Formula & System & Functional & Remark & Bader charge of Rh (ground state) [e] & Bader charge of Rh (with the core hole, counting its charge) [e] & Range of the initial-state Rh 3d5/2 shifts over the like atoms (highest less lowest) [eV] \\
\hline
bare Rh(111) slab & surface Rh atom (bonded to 9 Rh, and to Cl of the adsorbate; level with the adsorbate-free surface's top heavy atom; one of 3 alike) beside the adsorbed product of the step MoO2Cl2 → MoO2Cl* + Cl*, surface coverage 1.01 nm⁻² & r2SCAN on r2SCAN+rVV10 geometries & the product may have lower forms & 0.08 & -0.04 & 0.10 \\